Computed values

monoclinic La4H8Br3Cl (Pm) by HSE06+D3 -> formation energy referenced to the R-3m phases of LaH2Br and LaH2Cl 0.418 meV/atom